* one Al atom adsorbed on a monolayer of h-BN: GGA-PBEsol (remark: the same calculation in r2SCAN+rVV10 missed its lab check on barriers) ΔE_hop, easy direction 0.053 eV